Calculated properties

Calculations on a Zn atom (bonded to 4 O; 3.43 Å from the defect) at an O vacancy holding one H (charge +1; as H on metal; the missing O was bonded to 2 Ga and 1 Zn; nearest metals Zn at 2.2 Å, Ga at 2.2 Å, Ga at 2.4 Å, Zn at 2.8 Å and Ga at 3.2 Å) in amorphous InGaZnO<sub>4</sub> with HSE06 on r2SCAN geometries (remark: such values missed their lab check; a learned potential made the glass) yield a ⁶⁷Zn quadrupolar coupling constant C_Q of 20.4 MHz.